First-principles data

At the WC level, the (111) surface of TiGa3 (Pm-3m) (6.8 Å film) (remark: doubtful: it includes the strain energy of another functional's geometry) shows a specific surface energy of 0.78 J m⁻². At the DFT-r2SCAN level, the (001) surface of WMo2 (Cmcm) (4.4 Å film) shows a work function φ of 4.51 eV. According to revTPSS, a two-dimensional structure of Mo1 S4 W1 (Pm, #6) (3 monolayers) (remark: doubtful) has an ionization potential (IP) of 5.30 eV. According to DFT-PBEsol, a (110) slab of half-Heusler LiInSn (11.8-Å-thick slab) has a mean NN distance of 2.874 angstrom, a separation of the film's two opposite outermost atomic planes of 10.07 angstrom and a shortest interatomic distance of 2.844 angstrom. At the r2SCAN+D3(BJ) level, TiSiC2 (Cm) (remark: doubtful: it includes the strain energy of another functional's geometry) shows an E_form of -0.25 eV atom⁻¹. At the DFT-PBEsol level, Co2 Fe1 Pt1 (C2/m, #12) shows a density of electronic states g(E) within roughly 0.4 eV on either side of the Fermi level of 1.052 states/eV per atom, a spin polarisation of the electronic states near the Fermi level of -46.52 % and a maximum local spin moment of 2.513 Bohr magnetons. According to DFT-PBEsol, Al1 As1 Ga3 P3 (Amm2, #38) has an average ε∞ of 10.63 and a long-wavelength refractive index n∞ averaged over polarisation directions of 3.260. According to HSE06@PBE, Br1 Cl1 In2 (Amm2, #38) has a calculated electronic band gap of 1.49 eV. According to DFT-PBE, a V_Zn× center in hcp zinc (36-atom supercell) has a mean radial shift ⟨Δr⟩ of the defect's first neighbours (negative if inward) of -0.091 angstrom and a maximum displacement of a host atom from its unrelaxed position of 0.156 angstrom. According to DFT-PBEsol, the (010) surface of CrB-type YGe (Cmcm) (10.8 Å film) has a work function φ of 2.61 eV. According to PBE+D3(BJ), a neutral Ga-on-Al antisite (site 1 of 2) in InGaAlN3 (P3m1) (36-atom cell, from the pure elements) (remark: doubtful: it includes the strain energy of another functional's geometry) has an energy of formation of 1.65 eV. At the DFT-PBEsol level, Pb substituting for Nb in TaNbC2 (Pmma) (1 in 8) shows a ΔE_sub of 7.88 eV. At the DFT-r2SCAN level, a neutral Se vacancy in a sheet of In2SeS (36-atom cell, from the pure elements) (remark: doubtful: it includes the strain energy of another functional's geometry) shows an energy of formation of 2.50 eV. According to rigid-ion Morse (force field), the (110) surface of SnSiO4 (I41/amd) (9.3 Å film) has a specific surface energy of 2.13 J m⁻². At the DFT-r2SCAN level, a (112̄0) slab of Ba2 Cl1 P1 (R3̄m, #166) (4.6-Å-thick slab) shows an ionization potential (IP) of 3.02 eV. According to optB88-vdW, C2 Hf1 Ta1 (R3̄m, #166) has a density of electronic states g(E) within roughly 0.2 eV on either side of the Fermi level of 0.279 states/eV per atom and a ⟨vF⟩ of 7.455 10⁵ m/s. At the DFT-PBEsol level, a Hf_Nb center in C5 Nb2 Ta3 (R3̄m, #166) (with 16.7% hafnium) shows a length of lattice vector a of 3.147 angstrom, a cell length c of 38.64 angstrom, a mean dopant–neighbour distance over the 6 closest atoms of 2.251 angstrom and a change in cell volume per atom of 0.661 %. At the rev-vdW-DF2 level, a two-dimensional structure of Hf1 Pt1 S4 (C2/m, #12) (layer number N = 1) shows an ionization potential (IP) of 6.26 eV. At the DFT-r2SCAN level, strontium dialuminate (SrAl₄O₇) (C2/c, #15) shows a calculated largest energy gap near the Fermi level of 4.509 eV and a calculated occupied-unoccupied gap of 4.509 eV. When SrAl4O7 (C2/c) is measured, the optical gap is 5.11 eV (powder, doped with 15% Dy3+, combustion synthesis, UV absorption). According to r2SCAN+D4, a (100) slab of As2 Ga3 N1 (Imm2, #44) (5.6-Å-thick slab) (remark: doubtful: it includes the strain energy of another functional's geometry) has a specific surface energy of 0.91 J m⁻². According to PET-OMat-S (machine-learned potential), Cd3 Se4 Zn1 (P4̄3m, #215) has an atomic volume of 28.2 Å³ per atom. At the PBE0@PBE level, a two-dimensional structure of indium monosulfide (InS) (P6₃/mmc, #194) (2 monolayers) shows an ionization potential (IP) of 6.92 eV. At the PBE+D3(BJ) level, selenium (Se) (P3₁21, #152) shows a B0 of 27 GPa. In the lab, it shows a bulk modulus of 9.1 GPa (hexagonal, 298 K). At the SevenNet-0 (machine-learned potential) level, a (100) slab of Co2 Sc1 Si2 (I4/mmm, #139) (3.7-Å-thick slab) shows a specific surface energy of 1.90 J m⁻². At the DFT-PBE level, a Liᵢ× center in Li2 Nb1 O6 Sb1 (R3, #146) (vs. pure elements, 40 atoms/cell) shows an energy of formation of -0.95 eV. At the DFT-PBE level, the (010) surface of In2AlPAs2 (Cm) (8.4 Å film) shows an electron affinity (EA) of 3.93 eV. At the DFT-PBE level, O8 Si2 Sn1 Zr1 (Immm, #71) shows a reciprocal of the direction-averaged inverse hole effective mass of 1.657 m₀, a GH of 118.3 GPa, a VRH Young's modulus of 302.1 GPa, a highest zone-center phonon frequency of the computed cell of 832.2 cm^-1 and a ΔH_mix relative to SnSiO₄ (Cmmm) and ZrSiO₄ (Cmmm) of 7.624 meV atom⁻¹. At the PET-OMAD-S (machine-learned potential) level, Ge1 S3 Sc2 Se1 (Imm2, #44) shows a B0 of 65 GPa. At the DFT-r2SCAN level, epsilon-iron shows a density of electronic states g(E) within roughly 0.2 eV on either side of the Fermi level of 1.135 states/eV per atom and a ⟨vF⟩ of 3.887 10⁵ m/s. According to DFT-PBEsol, Ge1 Si3 Ti1 Zr1 (C222, #21) has a density of electronic states g(E) within roughly 0.4 eV on either side of the Fermi level of 0.347 states/eV per atom. At the DFT-r2SCAN level, a V_Ti× center (site 1 of 2) in Ba1 O9 Sr2 Ti3 (P3̄m1, #164) (vs. pure elements, 30 atoms/cell) shows an energy of formation of 15.84 eV. At the DFT-PBEsol level, the (010) surface of MgZn3O4 (Amm2) (11.7 Å film) shows a specific surface energy of 2.82 J m⁻².